Computed values

With transition-state theory on ωB97M-V//r2SCAN+rVV10, we obtain for bis(ethylcyclopentadienyl)ruthenium adsorbed on a full inhibitor layer of aniline (bound by aniline + OH* → C6H6N* + H2O; 3.3 per nm²) on hydroxylated hexagonal La2O3(0001), with 10.0 OH per nm² (1.20 nm² cell) (remark: not checked against measurements; the slab has a lower form; the surface has many forms, and lower ones may exist; with estimated vibrations) an activation energy of non-dissociative desorption at 250 °C (Arrhenius) of 0.80 eV, a log10 of the rate constant for non-dissociative desorption in s⁻¹ at 150 °C of 8.7, a log10 of the rate constant for non-dissociative desorption in s⁻¹ at 250 °C of 10.5 and a log10 of the rate constant for non-dissociative desorption in s⁻¹ at 350 °C of 11.7.
With ωB97M-V//r2SCAN+rVV10, we obtain for the reaction [C6H6N]* + InMe3 → Me* + [C6H6N]InMe2 (InMe3 = trimethylindium) at a full inhibitor layer of aniline (bound by aniline + OH* → C6H6N* + H2O; 4.2 per nm²), less one molecule per cell, on amorphous HfO₂ with 6.7×10¹⁴ OH/cm² (1.19 nm² cell) (remark: not checked against measurements; one patch of a glass that a learned potential made) a ΔE_rxn (separated reactants → separated products) of 1.09 eV.